According to GGA-PBEsol, tetragonal Sc2In3Al2N7 (I4mm) has a volume of 11 Å^3/atom.
At the GGA-PBEsol level, Nb8Fe (I4/mmm) shows a C33 of 295.6 GPa, a C44 of 35.60 GPa, a Hill-averaged Poisson ratio of 0.379, a speed of sound (longitudinal, polycrystalline) of 5.421 km s⁻¹, a vt (polycrystal) of 2.391 km s⁻¹ and a ΘD (elastic) of 314.9 K.
At the BEEF-vdW level, orthorhombic Y8C2BiPb3 (Amm2) (remark: doubtful: it includes the strain energy of another functional's geometry) shows a formation energy of -0.6 eV atom⁻¹.
At the GGA-PBEsol level, Cd3MnS3Se (P4/mmm) (remark: not the ground state) shows a formation energy of -0.4 eV atom⁻¹.
At the OFR2 level, tetragonal ZrAg3 (P4/nmm) shows a DOS within ~0.2 eV of EF of 0.504 states/eV per atom.
At the MS-B86bl level, orthorhombic Nb5Ir (Cmmm) shows a DOS within ~0.2 eV of EF of 0.576 states/eV per atom.
At the r²SCAN level, orthorhombic Fe2CoB2 (Immm) (5 GPa) shows a DOS within ~0.2 eV of EF of 0.586 states/eV per atom, a DOS spin polarization near EF of -59.97 % and a largest local magnetic moment (spin contribution) of 2.274 Bohr magnetons.
According to HSE06+D3(BJ), TaTi2S4Se2 (P3m1) (on the lattice of TaHf2S4Se2) has a DOS within ~0.2 eV of EF of 0.361 states/eV per atom.